Simulation summary

According to ωB97X-D3(BJ), the oxidative addition Ir(CH2CHCH2)(CO)2(g) + CH3OH(g) → IrH(CH2CHCH2)(CH3O)(CO)2(g) has a d(O–H) of the broken bond in the product of 2.57 Å, a residual O···H Mayer bond order in the product after cleavage of that bond of 0.00, a distance between the newly bonded Ir and O atoms in the product of 2.03 Å, an Ir–O Mayer bond order in the product (new bond) of 0.61, a distance between the newly bonded Ir and H atoms in the product of 1.60 Å and an Ir–H Mayer bond order in the product (new bond) of 0.83.
At the ωB97X-D3(BJ) level, the transition state of the gas-phase oxidative addition TaHCp2 + CH3OH → TaH2(CH3O)Cp2 (reaction path with 2S+1 = 1) shows a breaking oxygen–hydrogen bond distance of 1.29 Å, an O-H Mayer bond order (breaking bond) of 0.32, a forming Ta–O bond length of 2.24 Å, a Mayer bond order of the forming Ta-O bond of 0.49, a forming Ta–H bond length of 1.82 Å and a Mayer bond order of the forming Ta-H bond of 0.53.